Within DFT-PBEsol, the (100) NiTi2Zn5 surface (I4/mmm, #139) (9.6 Å film) is found to have a surface energy of 1.68 J/m2.
the (100) Cr2MnO8W surface (Cmmm, #65) (9.5 Å film) was studied in PET-OMat-S (machine-learned potential) (remark: not the ground state), where its surface energy equals 1.07 J/m2.
The (100) surface of CoAg3Cu2 (C2/m) (4.1 Å film) was studied in PBEsol+SOC, where its surface energy equals 1.45 J/m2.
The (100) surface of AgZn2AlSe4 (I-42m) (14.4 Å film) was studied in r2SCAN+SOC (remark: doubtful: it includes the strain energy of another functional's geometry), where its surface energy equals 0.65 J/m2.
Within vdW-DF-cx, the (001) BiGeY surface (Cmcm, #63) (12.4 Å film) (remark: doubtful: it includes the strain energy of another functional's geometry) is found to have a surface energy of 0.87 J/m2.
Within DFT-PBEsol, the (010) surface of NaMn3O6 (C2/m) (12.6 Å film) is found to have a surface energy of 1.26 J/m2.
the (100) Al4Co2CuRu surface (I4/mmm, #139) (5.9 Å film) was studied in DFT-HSE06 (remark: doubtful: it includes the strain energy of another functional's geometry), where its surface energy equals 1.77 J/m2.
The (11-20) surface of Mg2Pd3Sn2 (R3m) (11.2 Å film) was studied in DFT-r2SCAN, where its surface energy equals 1.01 J/m2.
The (110) surface of Zr2FePd (P4/mmm) (9.0 Å film) was studied in DFT-r2SCAN, where its surface energy equals 1.65 J/m2.
Within DFT (LDA), the (110) AgCuScY surface (F-43m, #216) (9.7 Å film) (remark: doubtful: it includes the strain energy of another functional's geometry) is found to have a surface energy of 1.44 J/m2.
the (001) PtTa surface (Pmma, #51) (5.0 Å film) was studied in PET-OMAD-S (machine-learned potential), where its surface energy equals 2.01 J/m2.
The (110) surface of MgTl2Cl4 (C2/m) (10.8 Å film) was studied in DFT-HSE06, where its surface energy equals 0.11 J/m2.
The (001) surface of Cu2InSn (Pmmn) (14.2 Å film) was studied in SOGGA (remark: doubtful: it includes the strain energy of another functional's geometry), where its surface energy equals 1.00 J/m2.
the (11-20) CoRuSi2Ta2 surface (R-3m, #166) (5.9 Å film) was studied in DFT-r2SCAN, where its surface energy equals 2.13 J/m2.
Within DFT-PBEsol, the (10-10) Al2Fe3Ge surface (P63/mmc, #194) (4.2 Å film) is found to have a surface energy of 2.26 J/m2.
Within DFT-r2SCAN, the (110) surface of Ta8Ir (I4/mmm) (13.7 Å film) is found to have a surface energy of 2.85 J/m2.
Within DFT-HSE06, the (11-20) H2SSeY2 surface (P-3m1, #164) (7.5 Å film) is found to have a surface energy of 1.00 J/m2.
the (110) InZnZr2 surface (P4/mmm, #123) (6.4 Å film) was studied in DFT-PBEsol, where its surface energy equals 1.56 J/m2.
The (11-20) surface of FrLuS2 (R-3m) (4.0 Å film) was studied in PET-MAD-S 1.6 (machine-learned potential), where its surface energy equals 0.30 J/m2.
the (110) Nb2TiV surface (F-43m, #216) (4.5 Å film) was studied in DFT-PBEsol, where its surface energy equals 2.18 J/m2.
Within DFT-r2SCAN, the (100) surface of CaFeSn3 (I4mm) (9.4 Å film) (remark: doubtful: it includes the strain energy of another functional's geometry) is found to have a surface energy of 0.60 J/m2.
Within DFT-PBEsol, the (110) Al3Fe2Ir surface (P4/mmm, #123) (4.1 Å film) is found to have a surface energy of 2.14 J/m2.
Within DFT-PBEsol, the (001) CaP2Pd4 surface (P42/mnm, #136) (7.4 Å film) is found to have a surface energy of 1.50 J/m2.
the (101) Cu4MoPt5 surface (P4/mmm, #123) (8.2 Å film) was studied in r2SCAN+D3(BJ)+SOC (remark: doubtful: it includes the strain energy of another functional's geometry), where its surface energy equals 2.71 J/m2.
the (100) Br3KSn surface (Cmcm, #63) (6.4 Å film) was studied in DFT (LDA) (remark: doubtful: it includes the strain energy of another functional's geometry), where its surface energy equals 0.31 J/m2.
the (101) Bi4PdRh surface (P4/mmm, #123) (15.4 Å film) was studied in PET-MAD-S 1.6 (machine-learned potential), where its surface energy equals 0.51 J/m2.
Within DFT-PBEsol, the (001) C2FeY2 surface (C2/m, #12) (11.3 Å film) is found to have a surface energy of 2.04 J/m2.
the (001) CHf2Zn surface (Cmcm, #63) (8.9 Å film) was studied in DFT-r2SCAN, where its surface energy equals 1.86 J/m2.
the (11-20) AlPt2Y surface (R-3m, #166) (8.7 Å film) was studied in DFT-r2SCAN, where its surface energy equals 1.53 J/m2.
The (100) surface of Au2AgIn (I-4m2) (6.1 Å film) was studied in r2SCAN+SOC (remark: doubtful: it includes the strain energy of another functional's geometry), where its surface energy equals 0.96 J/m2.
Within DFT-PBEsol, the (100) surface of Ta4Cr (I4/m) (10.8 Å film) is found to have a surface energy of 3.06 J/m2.
the (001) O8Pb2TeU surface (P21/c, #14) (4.0 Å film) was studied in DFT-HSE06, where its surface energy equals 0.58 J/m2.